Calculated properties

With r2SCAN+rVV10, we obtain for tetragonal Ba4Bi2O (space group I4mm) a mean atoms-in-molecules (AIM) basin volume for Ba of 30.0 Å3, a mean atoms-in-molecules (AIM) basin volume for Bi of 61.0 Å3 and a mean atoms-in-molecules (AIM) basin volume for O of 17.5 Å3.

With r2SCAN, we obtain for Ba2Ca7 (space group P-62m) a mean atoms-in-molecules (AIM) basin volume for Ba of 48.2 Å3 and a mean atoms-in-molecules (AIM) basin volume for Ca of 46.6 Å3.

Calculations on tetragonal BaSrNiO4 (space group I4mm) with r2SCAN+U yield a mean atoms-in-molecules (AIM) basin volume for Ba of 21.8 Å3, a mean atoms-in-molecules (AIM) basin volume for Sr of 16.6 Å3, a mean atoms-in-molecules (AIM) basin volume for Ni of 7.2 Å3 and a mean atoms-in-molecules (AIM) basin volume for O of 12.9 Å3.

Calculations on monoclinic La3RuBi (space group Pm) with r2SCAN+rVV10 yield a mean atoms-in-molecules (AIM) basin volume for La of 26.8 Å3, a mean atoms-in-molecules (AIM) basin volume for Ru of 28.6 Å3 and a mean atoms-in-molecules (AIM) basin volume for Bi of 45.1 Å3.

Calculations on Nb4W3Cr (space group P4/mmm) with r2SCAN yield a mean atoms-in-molecules (AIM) basin volume for Nb of 14.7 Å3, a mean atoms-in-molecules (AIM) basin volume for W of 19.2 Å3 and a mean atoms-in-molecules (AIM) basin volume for Cr of 14.4 Å3.

Calculations on triclinic C20H24N8O6S6 (space group P-1) with r2SCAN+rVV10 yield a mean atoms-in-molecules (AIM) basin volume for C of 10.1 Å3, a mean atoms-in-molecules (AIM) basin volume for H of 4.5 Å3, a mean atoms-in-molecules (AIM) basin volume for O of 17.1 Å3, a mean atoms-in-molecules (AIM) basin volume for N of 16.1 Å3 and a mean atoms-in-molecules (AIM) basin volume for S of 18.3 Å3.

With r2SCAN, we obtain for tetragonal PrOs4B4 (space group P4_2/n) a mean atoms-in-molecules (AIM) basin volume for Pr of 18.4 Å3, a mean atoms-in-molecules (AIM) basin volume for Os of 16.4 Å3 and a mean atoms-in-molecules (AIM) basin volume for B of 7.9 Å3.

With r2SCAN+rVV10, we obtain for HgIrBr6 (space group C2/m) a mean atoms-in-molecules (AIM) basin volume for Hg of 22.1 Å3, a mean atoms-in-molecules (AIM) basin volume for Ir of 15.7 Å3 and a mean atoms-in-molecules (AIM) basin volume for Br of 31.8 Å3.

With r2SCAN+rVV10, we obtain for LaScTe2 (space group R-3m) a mean atoms-in-molecules (AIM) basin volume for La of 24.8 Å3, a mean atoms-in-molecules (AIM) basin volume for Sc of 12.7 Å3 and a mean atoms-in-molecules (AIM) basin volume for Te of 39.6 Å3.

Calculations on hexagonal BaSr2Au6 (space group P6/mmm) with r2SCAN yield a mean atoms-in-molecules (AIM) basin volume for Ba of 25.0 Å3, a mean atoms-in-molecules (AIM) basin volume for Sr of 19.5 Å3 and a mean atoms-in-molecules (AIM) basin volume for Au of 29.1 Å3.

With r2SCAN, we obtain for tetragonal NbPd6Ga (space group P4/mmm) a mean atoms-in-molecules (AIM) basin volume for Nb of 12.5 Å3, a mean atoms-in-molecules (AIM) basin volume for Pd of 15.8 Å3 and a mean atoms-in-molecules (AIM) basin volume for Ga of 12.5 Å3.

With r2SCAN, we obtain for tetragonal MgAgAu14 (space group P4/mmm) a mean atoms-in-molecules (AIM) basin volume for Mg of 5.6 Å3, a mean atoms-in-molecules (AIM) basin volume for Ag of 15.0 Å3 and a mean atoms-in-molecules (AIM) basin volume for Au of 18.5 Å3.

Calculations on trigonal Ni2Se3 (space group P-31c) with r2SCAN yield a mean atoms-in-molecules (AIM) basin volume for Ni of 10.6 Å3 and a mean atoms-in-molecules (AIM) basin volume for Se of 22.3 Å3.

With r2SCAN+rVV10, we obtain for rhombohedral UH2Cl2 (space group R-3m) a mean atoms-in-molecules (AIM) basin volume for U of 17.2 Å3, a mean atoms-in-molecules (AIM) basin volume for H of 5.0 Å3 and a mean atoms-in-molecules (AIM) basin volume for Cl of 26.7 Å3.

With r2SCAN, we obtain for hexagonal Zr4GeC3 (space group P6_3/mmc) a mean atoms-in-molecules (AIM) basin volume for Zr of 12.5 Å3, a mean atoms-in-molecules (AIM) basin volume for Ge of 24.6 Å3 and a mean atoms-in-molecules (AIM) basin volume for C of 14.8 Å3.

With r2SCAN, we obtain for KNa3RuO5 (space group C2/m) a mean atoms-in-molecules (AIM) basin volume for K of 18.9 Å3, a mean atoms-in-molecules (AIM) basin volume for Na of 8.6 Å3, a mean atoms-in-molecules (AIM) basin volume for Ru of 11.3 Å3 and a mean atoms-in-molecules (AIM) basin volume for O of 17.5 Å3.

Calculations on trigonal LiAc3Co2O9 (space group P-3m1) with r2SCAN+U yield a mean atoms-in-molecules (AIM) basin volume for Li of 2.7 Å3, a mean atoms-in-molecules (AIM) basin volume for Co of 6.5 Å3, a mean atoms-in-molecules (AIM) basin volume for Ac of 19.2 Å3 and a mean atoms-in-molecules (AIM) basin volume for O of 11.4 Å3.

With r2SCAN, we obtain for PrCo2Ga (space group P2/m) a mean atoms-in-molecules (AIM) basin volume for Pr of 21.2 Å3, a mean atoms-in-molecules (AIM) basin volume for Co of 17.2 Å3 and a mean atoms-in-molecules (AIM) basin volume for Ga of 15.6 Å3.

Calculations on cubic Ca3P2 (space group Ia-3) with r2SCAN+rVV10 yield a mean atoms-in-molecules (AIM) basin volume for Ca of 16.2 Å3 and a mean atoms-in-molecules (AIM) basin volume for P of 50.2 Å3.

Calculations on tetragonal Mg5PtAg4 (space group P4/mmm) with r2SCAN yield a mean atoms-in-molecules (AIM) basin volume for Mg of 6.0 Å3, a mean atoms-in-molecules (AIM) basin volume for Pt of 29.3 Å3 and a mean atoms-in-molecules (AIM) basin volume for Ag of 29.0 Å3.

Calculations on Na2InCl5 (space group Cmcm) with r2SCAN+rVV10 yield a mean atoms-in-molecules (AIM) basin volume for Na of 9.5 Å3, a mean atoms-in-molecules (AIM) basin volume for In of 13.9 Å3 and a mean atoms-in-molecules (AIM) basin volume for Cl of 34.2 Å3.

Calculations on AuBi2Se (space group R-3m) with r2SCAN+rVV10 yield a mean atoms-in-molecules (AIM) basin volume for Au of 25.8 Å3, a mean atoms-in-molecules (AIM) basin volume for Bi of 25.3 Å3 and a mean atoms-in-molecules (AIM) basin volume for Se of 28.0 Å3.

Calculations on cubic Laves phase HoPt2 with r2SCAN yield a mean atoms-in-molecules (AIM) basin volume for Ho of 15.4 Å3 and a mean atoms-in-molecules (AIM) basin volume for Pt of 19.9 Å3.

With r2SCAN, we obtain for tetragonal SrAcScO4 (space group I4mm) a mean atoms-in-molecules (AIM) basin volume for Sr of 17.2 Å3, a mean atoms-in-molecules (AIM) basin volume for Sc of 7.9 Å3, a mean atoms-in-molecules (AIM) basin volume for Ac of 21.7 Å3 and a mean atoms-in-molecules (AIM) basin volume for O of 14.8 Å3.

With r2SCAN, we obtain for hexagonal Zr2Ir4P3 (space group P-62m) a mean atoms-in-molecules (AIM) basin volume for Zr of 12.9 Å3, a mean atoms-in-molecules (AIM) basin volume for Ir of 17.9 Å3 and a mean atoms-in-molecules (AIM) basin volume for P of 13.1 Å3.

Calculations on tetragonal SrPdPtGa2 (space group P4/nmm) with r2SCAN yield a mean atoms-in-molecules (AIM) basin volume for Sr of 18.1 Å3, a mean atoms-in-molecules (AIM) basin volume for Pd of 24.5 Å3, a mean atoms-in-molecules (AIM) basin volume for Pt of 23.9 Å3 and a mean atoms-in-molecules (AIM) basin volume for Ga of 16.4 Å3.

Calculations on orthorhombic Hf2Co2Sn (space group Cmmm) with r2SCAN yield a mean atoms-in-molecules (AIM) basin volume for Hf of 14.7 Å3, a mean atoms-in-molecules (AIM) basin volume for Co of 15.5 Å3 and a mean atoms-in-molecules (AIM) basin volume for Sn of 26.3 Å3.

With r2SCAN, we obtain for tetragonal Mg5Cu (space group P4/mmm) a mean atoms-in-molecules (AIM) basin volume for Mg of 17.7 Å3 and a mean atoms-in-molecules (AIM) basin volume for Cu of 32.2 Å3.

With r2SCAN+rVV10, we obtain for triclinic C24H19NO5S (space group P1) a mean atoms-in-molecules (AIM) basin volume for C of 10.2 Å3, a mean atoms-in-molecules (AIM) basin volume for H of 6.2 Å3, a mean atoms-in-molecules (AIM) basin volume for O of 15.8 Å3, a mean atoms-in-molecules (AIM) basin volume for N of 8.4 Å3 and a mean atoms-in-molecules (AIM) basin volume for S of 24.5 Å3.

Calculations on rhombohedral ordered In0.5Ga2.5As2 (space group R3m) with r2SCAN+rVV10 yield a mean atoms-in-molecules (AIM) basin volume for In of 30.4 Å3, a mean atoms-in-molecules (AIM) basin volume for Ga of 18.4 Å3 and a mean atoms-in-molecules (AIM) basin volume for As of 28.3 Å3.

Calculations on orthorhombic KBaI2Br (space group Cmcm) with r2SCAN+rVV10 yield a mean atoms-in-molecules (AIM) basin volume for K of 23.2 Å3, a mean atoms-in-molecules (AIM) basin volume for Ba of 29.1 Å3, a mean atoms-in-molecules (AIM) basin volume for I of 57.6 Å3 and a mean atoms-in-molecules (AIM) basin volume for Br of 46.9 Å3.

With r2SCAN, we obtain for monoclinic Cr5SnSe8 (space group Cm) a mean atoms-in-molecules (AIM) basin volume for Cr of 10.9 Å3, a mean atoms-in-molecules (AIM) basin volume for Sn of 30.2 Å3 and a mean atoms-in-molecules (AIM) basin volume for Se of 27.9 Å3.